Calculated properties

Formula & Theory & Result \\
\hline
cubic KMgF3(100)/tetragonal Ba3TiS5(001) interface & r2SCAN+rVV10 with HSE06 band edges & ΔE_v (KMgF3 relative to Ba3TiS5) -6.07 eV; ΔE_c (KMgF3 relative to Ba3TiS5) 1.52 eV \\
film of hexagonal Ti(0001) on orthorhombic Ag2SO4(001) & r2SCAN+rVV10 & shortest nearest-neighbor distance across the interface 2.16 Å; interfacial dipole 0.182 eV \\